Calculated properties

We ran PET-OMat-S (machine-learned potential) on Al4Ni3Ru (Im-3m) (remark: without LO-TO splitting) and found that its highest zone-center phonon frequency is 389 cm-1. We ran r²SCAN on Na2Li2SnO4 (C2/m) (remark: without LO-TO splitting) and found that its highest zone-center phonon frequency is 606 cm-1.